Simulation summary

compound; case; functional; remark; result
NH3-assisted hydrolysis of the Si–H bond of the silicon cluster model SiH2(SiH3)-H in aqueous solution; 3 further explicit waters, etchant at 1 mol/L, associative path; ωB97M-V/SMD//B3LYP-D4; this method missed its lab check; "gas-phase electronic energy term in the Gibbs free energy barrier ΔG‡ at 25 °C 29.5 kJ mol⁻¹; continuum solvation correction ΔΔG_solv to the free-energy barrier at 25 °C 19.6 kJ mol⁻¹; zero-point correction to the Gibbs free energy barrier at 25 °C -3.8 kJ mol⁻¹; thermal enthalpy term in the activation free energy at 25 °C -0.8 kJ mol⁻¹; −TΔ‡S (25 °C) 47.8 kJ mol⁻¹"
AlCl2(H2O)–NH2 + H2O (aqueous Al–N cleavage, AlN cluster model); 3 further explicit waters, in pure water, hydrolysis; ωB97M-V/SMD//B3LYP-D4; "this method missed its lab check; the metal has fewer neighbors than in many solids, so may react far more easily than its film; the metal may hold too few waters; ωB97M-V's barriers on metals are below measured ones"; "gas-phase electronic energy term in the Gibbs free energy barrier ΔG‡ at 25 °C 32.7 kJ mol⁻¹; continuum solvation correction ΔΔG_solv to the free-energy barrier at 25 °C 26.4 kJ mol⁻¹; zero-point correction to the Gibbs free energy barrier at 25 °C -11.4 kJ mol⁻¹; thermal enthalpy term in the activation free energy at 25 °C 3.8 kJ mol⁻¹; −TΔ‡S (25 °C) -13.3 kJ mol⁻¹"
aqueous oxidation of an edge Si(OH)2-Si linkage in an H-terminated 10-atom Si cluster that represents the (100) surface, by H2O2 in the presence of HF; 3 further explicit waters, etchant at 1 mol/L, its parts already together, multistep oxidation; ωB97M-V/SMD//B3LYP-D4; this method missed its lab check; "gas-phase electronic energy term in the Gibbs free energy barrier ΔG‡ at 25 °C 0.8 kJ mol⁻¹; continuum solvation correction ΔΔG_solv to the free-energy barrier at 25 °C 23.6 kJ mol⁻¹; zero-point correction to the Gibbs free energy barrier at 25 °C 3.6 kJ mol⁻¹; thermal enthalpy term in the activation free energy at 25 °C -2.1 kJ mol⁻¹; −TΔ‡S (25 °C) 59.6 kJ mol⁻¹"
aqueous reaction MoO2(OH)-NHMoO2OH + F⁻ (Mo–N cleavage, cluster model of an oxidized Mo nitride surface); 3 further explicit waters, etchant at 1 mol/L, a path on which the metal first binds the new group; ωB97M-V/SMD//B3LYP-D4; "this method missed its lab check; the metal has fewer neighbors than in many solids, so may react far more easily than its film; the metal may hold too few waters; ωB97M-V's barriers on metals are below measured ones; forms with a further bridge, which can be much lower, were left out"; "gas-phase electronic energy term in the Gibbs free energy barrier ΔG‡ at 25 °C 22.3 kJ mol⁻¹; continuum solvation correction ΔΔG_solv to the free-energy barrier at 25 °C 10.1 kJ mol⁻¹; zero-point correction to the Gibbs free energy barrier at 25 °C -5.7 kJ mol⁻¹; thermal enthalpy term in the activation free energy at 25 °C -1.8 kJ mol⁻¹; −TΔ‡S (25 °C) 2.1 kJ mol⁻¹"
oxidative attack of aqueous H2O2, together with HF, on the Ge–Si bond of the SiGe model cluster GeH(SiH3)2-SiH3; 3 further explicit waters, etchant at 1 mol/L, its parts already together, multistep oxidation; ωB97M-V/SMD//B3LYP-D4; "this method missed its lab check; ωB97M-V's barriers for Ge and SiGe are far above those from measured etch rates"; "gas-phase electronic energy term in the Gibbs free energy barrier ΔG‡ at 25 °C 114.4 kJ mol⁻¹; continuum solvation correction ΔΔG_solv to the free-energy barrier at 25 °C -37.0 kJ mol⁻¹; zero-point correction to the Gibbs free energy barrier at 25 °C -3.1 kJ mol⁻¹; thermal enthalpy term in the activation free energy at 25 °C 0.4 kJ mol⁻¹; −TΔ‡S (25 °C) 51.7 kJ mol⁻¹"
aqueous Si(OSiH3)(OH)2-OSiH3 + F⁻ reaction (Si–O cleavage, SiO2 cluster model); 2 further explicit waters, etchant at 1 mol/L, associative path; ωB97M-V/SMD//B3LYP-D4; this method missed its lab check; "gas-phase electronic energy term in the Gibbs free energy barrier ΔG‡ at 25 °C -126.4 kJ mol⁻¹; continuum solvation correction ΔΔG_solv to the free-energy barrier at 25 °C 105.4 kJ mol⁻¹; zero-point correction to the Gibbs free energy barrier at 25 °C 13.0 kJ mol⁻¹; thermal enthalpy term in the activation free energy at 25 °C -5.4 kJ mol⁻¹; −TΔ‡S (25 °C) 64.1 kJ mol⁻¹"
the aqueous cleavage of the Ge-N bond of GeF3-NHGe(OH)3 (a cluster model of the oxidised surface of a nitride of Ge) by water; 3 further explicit waters, in pure water, associative path; ωB97M-V/SMD//B3LYP-D4; this method missed its lab check; "gas-phase electronic energy term in the Gibbs free energy barrier ΔG‡ at 25 °C -14.0 kJ mol⁻¹; continuum solvation correction ΔΔG_solv to the free-energy barrier at 25 °C 64.3 kJ mol⁻¹; zero-point correction to the Gibbs free energy barrier at 25 °C -6.6 kJ mol⁻¹; thermal enthalpy term in the activation free energy at 25 °C -0.2 kJ mol⁻¹; −TΔ‡S (25 °C) -1.1 kJ mol⁻¹"
hydrolytic cleavage in water of the silicon–bromine bond on a halogen-etched silicon surface modeled as a Si(SiH3)3–Br cluster; 6 further explicit waters, in pure water, associative path; ωB97M-V/SMD//B3LYP-D4; "this method missed its lab check; rough, as its top isn't a saddle"; "gas-phase electronic energy term in the Gibbs free energy barrier ΔG‡ at 25 °C -22.1 kJ mol⁻¹; continuum solvation correction ΔΔG_solv to the free-energy barrier at 25 °C -3.0 kJ mol⁻¹; zero-point correction to the Gibbs free energy barrier at 25 °C 4.5 kJ mol⁻¹; thermal enthalpy term in the activation free energy at 25 °C 2.4 kJ mol⁻¹; −TΔ‡S (25 °C) 43.8 kJ mol⁻¹"
splitting of the Si–O linkage of SiF3-OSi(NH2)3 (a molecular model of silicon oxynitride) by a molecule of HF in aqueous media; 3 further explicit waters, etchant at 1 mol/L, associative path; ωB97M-V/SMD//B3LYP-D4; this method missed its lab check; "gas-phase electronic energy term in the Gibbs free energy barrier ΔG‡ at 25 °C 64.3 kJ mol⁻¹; continuum solvation correction ΔΔG_solv to the free-energy barrier at 25 °C -21.6 kJ mol⁻¹; zero-point correction to the Gibbs free energy barrier at 25 °C -10.4 kJ mol⁻¹; thermal enthalpy term in the activation free energy at 25 °C -3.0 kJ mol⁻¹; −TΔ‡S (25 °C) 5.8 kJ mol⁻¹"
cleavage of the Si–Si bond in the Si cluster model SiF3-Si(OH)3 by aqueous OH⁻; 3 further explicit waters, etchant at 1 mol/L, associative path; ωB97M-V/SMD//B3LYP-D4; this method missed its lab check; "gas-phase electronic energy term in the Gibbs free energy barrier ΔG‡ at 25 °C 13.9 kJ mol⁻¹; continuum solvation correction ΔΔG_solv to the free-energy barrier at 25 °C 85.4 kJ mol⁻¹; zero-point correction to the Gibbs free energy barrier at 25 °C -6.0 kJ mol⁻¹; thermal enthalpy term in the activation free energy at 25 °C 1.0 kJ mol⁻¹; −TΔ‡S (25 °C) -6.0 kJ mol⁻¹"
the aqueous cleavage of the Al-Sb bond of Al(OH)2(H2O)-SbH2 (a cluster model of AlSb) by HCl; 3 further explicit waters, etchant at 1 mol/L, its parts already together, a path on which the metal first binds the new group; ωB97M-V/SMD//B3LYP-D4; "this method missed its lab check; the metal has fewer neighbors than in many solids, so may react far more easily than its film; the metal may hold too few waters; ωB97M-V's barriers on metals are below measured ones"; "gas-phase electronic energy term in the Gibbs free energy barrier ΔG‡ at 25 °C 43.0 kJ mol⁻¹; continuum solvation correction ΔΔG_solv to the free-energy barrier at 25 °C -9.9 kJ mol⁻¹; zero-point correction to the Gibbs free energy barrier at 25 °C -1.3 kJ mol⁻¹; thermal enthalpy term in the activation free energy at 25 °C -1.5 kJ mol⁻¹; −TΔ‡S (25 °C) 3.7 kJ mol⁻¹"
cleavage of the Si–Si bond in the Si cluster model Si(SiH3)F2-SiH3 by aqueous OH⁻; 2 further explicit waters, etchant at 1 mol/L, associative path; ωB97M-V/SMD//B3LYP-D4; this method missed its lab check; "gas-phase electronic energy term in the Gibbs free energy barrier ΔG‡ at 25 °C 43.4 kJ mol⁻¹; continuum solvation correction ΔΔG_solv to the free-energy barrier at 25 °C 5.1 kJ mol⁻¹; zero-point correction to the Gibbs free energy barrier at 25 °C -6.5 kJ mol⁻¹; thermal enthalpy term in the activation free energy at 25 °C 0.4 kJ mol⁻¹; −TΔ‡S (25 °C) -2.2 kJ mol⁻¹"
2HF-mediated cleavage of the Si–O bond in the SiO_xN_y cluster Si(NH2)2(OH)–OSiH3 in aqueous solution; 3 further explicit waters, etchant at 1 mol/L, its parts already together, associative path; ωB97M-V/SMD//B3LYP-D4; "this method missed its lab check; probably overstates the barrier, as another protonated group would leave first"; "gas-phase electronic energy term in the Gibbs free energy barrier ΔG‡ at 25 °C 130.0 kJ mol⁻¹; continuum solvation correction ΔΔG_solv to the free-energy barrier at 25 °C -40.4 kJ mol⁻¹; zero-point correction to the Gibbs free energy barrier at 25 °C -3.4 kJ mol⁻¹; thermal enthalpy term in the activation free energy at 25 °C -0.8 kJ mol⁻¹; −TΔ‡S (25 °C) 1.1 kJ mol⁻¹"
aqueous Ge(OH)3-OGe(OH)3 + HF reaction (Ge–O cleavage, GeO2 cluster model); no further explicit waters, etchant at 1 mol/L, associative path; ωB97M-V/SMD//B3LYP-D4; this method missed its lab check; "gas-phase electronic energy term in the Gibbs free energy barrier ΔG‡ at 25 °C 89.7 kJ mol⁻¹; continuum solvation correction ΔΔG_solv to the free-energy barrier at 25 °C -2.1 kJ mol⁻¹; zero-point correction to the Gibbs free energy barrier at 25 °C -13.0 kJ mol⁻¹; thermal enthalpy term in the activation free energy at 25 °C -1.3 kJ mol⁻¹; −TΔ‡S (25 °C) 0.5 kJ mol⁻¹"
aqueous cleavage of the Si-Si bond of SiF3-SiH2PH2 (a cluster model of phosphorus-doped silicon) by F⁻; 3 further explicit waters, etchant at 1 mol/L, associative path; ωB97M-V/SMD//B3LYP-D4; this method missed its lab check; "gas-phase electronic energy term in the Gibbs free energy barrier ΔG‡ at 25 °C 82.3 kJ mol⁻¹; continuum solvation correction ΔΔG_solv to the free-energy barrier at 25 °C -11.7 kJ mol⁻¹; zero-point correction to the Gibbs free energy barrier at 25 °C -4.0 kJ mol⁻¹; thermal enthalpy term in the activation free energy at 25 °C -3.8 kJ mol⁻¹; −TΔ‡S (25 °C) 4.8 kJ mol⁻¹"
scission by aqueous OH⁻ of the Zr–N bond in a Zr(OH)3-NHZr(OH)3 cluster modeling the oxidized surface of zirconium nitride; 3 further explicit waters, etchant at 1 mol/L, hydrolysis; ωB97M-V/SMD//B3LYP-D4; "this method missed its lab check; the metal has fewer neighbors than in many solids, so may react far more easily than its film; the metal may hold too few waters; ωB97M-V's barriers on metals are below measured ones; forms with a further bridge, which can be much lower, were left out"; "gas-phase electronic energy term in the Gibbs free energy barrier ΔG‡ at 25 °C 60.5 kJ mol⁻¹; continuum solvation correction ΔΔG_solv to the free-energy barrier at 25 °C -11.5 kJ mol⁻¹; zero-point correction to the Gibbs free energy barrier at 25 °C 4.0 kJ mol⁻¹; thermal enthalpy term in the activation free energy at 25 °C -4.5 kJ mol⁻¹; −TΔ‡S (25 °C) 9.3 kJ mol⁻¹"
aqueous cleavage of the Si-O bond of Si(CH3)2(OH)-OH (a cluster model of a low-k organosilicate) by OH⁻; 3 further explicit waters, etchant at 1 mol/L, associative path; ωB97M-V/SMD//B3LYP-D4; this method missed its lab check; "gas-phase electronic energy term in the Gibbs free energy barrier ΔG‡ at 25 °C -75.7 kJ mol⁻¹; continuum solvation correction ΔΔG_solv to the free-energy barrier at 25 °C 65.5 kJ mol⁻¹; zero-point correction to the Gibbs free energy barrier at 25 °C 15.5 kJ mol⁻¹; thermal enthalpy term in the activation free energy at 25 °C -3.9 kJ mol⁻¹; −TΔ‡S (25 °C) 60.3 kJ mol⁻¹"
aqueous Si-Ge scission with HF2⁻ as the etching species (Si(GeH3)(OH)F-GeH3 cluster for SiGe); 3 further explicit waters, etchant at 1 mol/L, associative path; ωB97M-V/SMD//B3LYP-D4; "this method missed its lab check; the vibrations don't confirm a saddle; ωB97M-V's barriers for Ge and SiGe are far above those from measured etch rates"; "gas-phase electronic energy term in the Gibbs free energy barrier ΔG‡ at 25 °C -87.9 kJ mol⁻¹; continuum solvation correction ΔΔG_solv to the free-energy barrier at 25 °C 63.2 kJ mol⁻¹; zero-point correction to the Gibbs free energy barrier at 25 °C 5.7 kJ mol⁻¹; thermal enthalpy term in the activation free energy at 25 °C 0.2 kJ mol⁻¹; −TΔ‡S (25 °C) 53.9 kJ mol⁻¹"
Si–Si bond oxidation by H2O2 in the presence of HCl in water (SiF3-SiH3 cluster model of Si); 3 further explicit waters, etchant at 1 mol/L, its parts already together, multistep oxidation; ωB97M-V/SMD//B3LYP-D4; this method missed its lab check; "gas-phase electronic energy term in the Gibbs free energy barrier ΔG‡ at 25 °C 98.9 kJ mol⁻¹; continuum solvation correction ΔΔG_solv to the free-energy barrier at 25 °C -81.8 kJ mol⁻¹; zero-point correction to the Gibbs free energy barrier at 25 °C -4.6 kJ mol⁻¹; thermal enthalpy term in the activation free energy at 25 °C 0.6 kJ mol⁻¹; −TΔ‡S (25 °C) 51.0 kJ mol⁻¹"
aqueous Si-Ge scission with OH⁻ as the etching species (Si(GeH3)(OH)2-GeH3 cluster for SiGe); 1 further explicit water, etchant at 1 mol/L, associative path; ωB97M-V/SMD//B3LYP-D4; "this method missed its lab check; with so few waters the barrier may be far off; ωB97M-V's barriers for Ge and SiGe are far above those from measured etch rates"; "gas-phase electronic energy term in the Gibbs free energy barrier ΔG‡ at 25 °C 50.0 kJ mol⁻¹; continuum solvation correction ΔΔG_solv to the free-energy barrier at 25 °C 2.7 kJ mol⁻¹; zero-point correction to the Gibbs free energy barrier at 25 °C -5.9 kJ mol⁻¹; thermal enthalpy term in the activation free energy at 25 °C -3.3 kJ mol⁻¹; −TΔ‡S (25 °C) 8.2 kJ mol⁻¹"
aqueous-phase oxidation of the Ge-Ge bond of Ge(OH)3-GeH3 (Ge cluster model) by H2O2 + HCl; 3 further explicit waters, etchant at 1 mol/L, its parts already together, multistep oxidation; ωB97M-V/SMD//B3LYP-D4; "this method missed its lab check; a lower path may exist; ωB97M-V's barriers for Ge and SiGe are far above those from measured etch rates"; "gas-phase electronic energy term in the Gibbs free energy barrier ΔG‡ at 25 °C 20.7 kJ mol⁻¹; continuum solvation correction ΔΔG_solv to the free-energy barrier at 25 °C 32.3 kJ mol⁻¹; zero-point correction to the Gibbs free energy barrier at 25 °C 4.2 kJ mol⁻¹; thermal enthalpy term in the activation free energy at 25 °C 2.1 kJ mol⁻¹; −TΔ‡S (25 °C) 51.1 kJ mol⁻¹"
H3PO4 attack on cyclic Si(OH)2O(SiH2O) (a molecular model of strained SiO2) in aqueous solution with cleavage of the Si–O bond at Si(OH)2-O; 3 further explicit waters, etchant at 1 mol/L, associative path; ωB97M-V/SMD//B3LYP-D4; this method missed its lab check; "gas-phase electronic energy term in the Gibbs free energy barrier ΔG‡ at 25 °C -154.4 kJ mol⁻¹; continuum solvation correction ΔΔG_solv to the free-energy barrier at 25 °C 108.9 kJ mol⁻¹; zero-point correction to the Gibbs free energy barrier at 25 °C 10.5 kJ mol⁻¹; thermal enthalpy term in the activation free energy at 25 °C -4.2 kJ mol⁻¹; −TΔ‡S (25 °C) 63.0 kJ mol⁻¹"
aqueous cleavage of the Si-O bond of Si(OH)2-O in the ring Si(OH)2O(SiH2O)2 (a cluster model of strained SiO2) by two HF; 3 further explicit waters, etchant at 1 mol/L, its parts already together, associative path; ωB97M-V/SMD//B3LYP-D4; this method missed its lab check; "gas-phase electronic energy term in the Gibbs free energy barrier ΔG‡ at 25 °C -1.5 kJ mol⁻¹; continuum solvation correction ΔΔG_solv to the free-energy barrier at 25 °C -10.0 kJ mol⁻¹; zero-point correction to the Gibbs free energy barrier at 25 °C 5.0 kJ mol⁻¹; thermal enthalpy term in the activation free energy at 25 °C -3.6 kJ mol⁻¹; −TΔ‡S (25 °C) 63.5 kJ mol⁻¹"
the aqueous cleavage of the Si-H bond of Si(SiH3)(SnH3)(OH)-H (a cluster model of SiGeSn) by F⁻; 3 further explicit waters, etchant at 1 mol/L, associative path; ωB97M-V/SMD//B3LYP-D4; this method missed its lab check; "gas-phase electronic energy term in the Gibbs free energy barrier ΔG‡ at 25 °C -63.0 kJ mol⁻¹; continuum solvation correction ΔΔG_solv to the free-energy barrier at 25 °C 92.5 kJ mol⁻¹; zero-point correction to the Gibbs free energy barrier at 25 °C -2.6 kJ mol⁻¹; thermal enthalpy term in the activation free energy at 25 °C -4.7 kJ mol⁻¹; −TΔ‡S (25 °C) 65.9 kJ mol⁻¹"
the aqueous cleavage of the Sc-O bond of ScCl2(H2O)-OSc(OH)2(H2O) (a cluster model of Sc2O3) by HF; 3 further explicit waters, etchant at 1 mol/L, a path on which the metal first binds the new group; ωB97M-V/SMD//B3LYP-D4; "this method missed its lab check; the metal has fewer neighbors than in many solids, so may react far more easily than its film; the metal may hold too few waters; ωB97M-V's barriers on metals are below measured ones; forms with a further bridge, which can be much lower, were left out"; "gas-phase electronic energy term in the Gibbs free energy barrier ΔG‡ at 25 °C -47.7 kJ mol⁻¹; continuum solvation correction ΔΔG_solv to the free-energy barrier at 25 °C 106.4 kJ mol⁻¹; zero-point correction to the Gibbs free energy barrier at 25 °C -2.9 kJ mol⁻¹; thermal enthalpy term in the activation free energy at 25 °C -2.2 kJ mol⁻¹; −TΔ‡S (25 °C) 3.7 kJ mol⁻¹"
aqueous cleavage of the Ti-N bond of Ti(NH2)3-NHTi(NH2)3 (a cluster model of a nitrogen-rich nitride of Ti) by HF with H3O⁺; 3 further explicit waters, etchant at 1 mol/L, its parts already together, a path on which the metal first binds the new group; ωB97M-V/SMD//B3LYP-D4; "this method missed its lab check; the metal has fewer neighbors than in many solids, so may react far more easily than its film; the metal may hold too few waters; ωB97M-V's barriers on metals are below measured ones; forms with a further bridge, which can be much lower, were left out"; "gas-phase electronic energy term in the Gibbs free energy barrier ΔG‡ at 25 °C 31.0 kJ mol⁻¹; continuum solvation correction ΔΔG_solv to the free-energy barrier at 25 °C 19.1 kJ mol⁻¹; zero-point correction to the Gibbs free energy barrier at 25 °C -3.8 kJ mol⁻¹; thermal enthalpy term in the activation free energy at 25 °C -2.2 kJ mol⁻¹; −TΔ‡S (25 °C) 6.0 kJ mol⁻¹"
aqueous cleavage of the Si-O bond of Si(C(CH3)3)(CH3)2-OSiH3 (a cluster model of a silylated oxide or low-k film) by OH⁻; 3 further explicit waters, etchant at 1 mol/L, associative path; ωB97M-V/SMD//B3LYP-D4; this method missed its lab check; "gas-phase electronic energy term in the Gibbs free energy barrier ΔG‡ at 25 °C -51.5 kJ mol⁻¹; continuum solvation correction ΔΔG_solv to the free-energy barrier at 25 °C 58.5 kJ mol⁻¹; zero-point correction to the Gibbs free energy barrier at 25 °C 18.7 kJ mol⁻¹; thermal enthalpy term in the activation free energy at 25 °C -4.7 kJ mol⁻¹; −TΔ‡S (25 °C) 65.4 kJ mol⁻¹"
aqueous cleavage of the Si-H bond of SiH3-H by F⁻ with NH4⁺; 3 further explicit waters, etchant at 1 mol/L, its parts already together, associative path; ωB97M-V/SMD//B3LYP-D4; this method missed its lab check; "gas-phase electronic energy term in the Gibbs free energy barrier ΔG‡ at 25 °C -9.9 kJ mol⁻¹; continuum solvation correction ΔΔG_solv to the free-energy barrier at 25 °C 62.7 kJ mol⁻¹; zero-point correction to the Gibbs free energy barrier at 25 °C -2.7 kJ mol⁻¹; thermal enthalpy term in the activation free energy at 25 °C 1.0 kJ mol⁻¹; −TΔ‡S (25 °C) 36.1 kJ mol⁻¹"
the aqueous oxidation of the Si-H bond of SiF3-H by H2SO5; 3 further explicit waters, etchant at 1 mol/L, its parts already together, multistep oxidation; ωB97M-V/SMD//B3LYP-D4; this method missed its lab check; "gas-phase electronic energy term in the Gibbs free energy barrier ΔG‡ at 25 °C 81.0 kJ mol⁻¹; continuum solvation correction ΔΔG_solv to the free-energy barrier at 25 °C -26.6 kJ mol⁻¹; zero-point correction to the Gibbs free energy barrier at 25 °C -1.4 kJ mol⁻¹; thermal enthalpy term in the activation free energy at 25 °C -0.2 kJ mol⁻¹; −TΔ‡S (25 °C) 50.7 kJ mol⁻¹"
the aqueous oxidation of the Si-Si bond of SiH(OSiH3)2-SiH3 (a cluster model of silicon's native oxide) by H2O2 with F⁻; 3 further explicit waters, etchant at 1 mol/L, its parts already together, multistep oxidation; ωB97M-V/SMD//B3LYP-D4; this method missed its lab check; "gas-phase electronic energy term in the Gibbs free energy barrier ΔG‡ at 25 °C -50.0 kJ mol⁻¹; continuum solvation correction ΔΔG_solv to the free-energy barrier at 25 °C 69.5 kJ mol⁻¹; zero-point correction to the Gibbs free energy barrier at 25 °C -2.1 kJ mol⁻¹; thermal enthalpy term in the activation free energy at 25 °C -0.2 kJ mol⁻¹; −TΔ‡S (25 °C) 56.2 kJ mol⁻¹"
aqueous cleavage of the Si-O bond of SiF-O at a corner of the prism Si6O9, on the edge between its two triangles, whose other corners bear H (a cluster model of SiO2) by HF with H3O⁺; 3 further explicit waters, etchant at 1 mol/L, its parts already together, associative path; ωB97M-V/SMD//B3LYP-D4; this method missed its lab check; "gas-phase electronic energy term in the Gibbs free energy barrier ΔG‡ at 25 °C -37.2 kJ mol⁻¹; continuum solvation correction ΔΔG_solv to the free-energy barrier at 25 °C 30.5 kJ mol⁻¹; zero-point correction to the Gibbs free energy barrier at 25 °C 13.5 kJ mol⁻¹; thermal enthalpy term in the activation free energy at 25 °C 1.3 kJ mol⁻¹; −TΔ‡S (25 °C) 55.1 kJ mol⁻¹"
the aqueous cleavage of the Hf-O bond of Hf(OH)3-OAl(OH)2(H2O) (a cluster model of doped or mixed HfO2) by H3PO4; 3 further explicit waters, etchant at 1 mol/L, a path on which the metal first binds the new group; ωB97M-V/SMD//B3LYP-D4; "this method missed its lab check; the metal has fewer neighbors than in many solids, so may react far more easily than its film; the metal may hold too few waters; ωB97M-V's barriers on metals are below measured ones; forms with a further bridge, which can be much lower, were left out"; "gas-phase electronic energy term in the Gibbs free energy barrier ΔG‡ at 25 °C 16.6 kJ mol⁻¹; continuum solvation correction ΔΔG_solv to the free-energy barrier at 25 °C 24.8 kJ mol⁻¹; zero-point correction to the Gibbs free energy barrier at 25 °C -2.3 kJ mol⁻¹; −TΔ‡S (25 °C) 4.6 kJ mol⁻¹"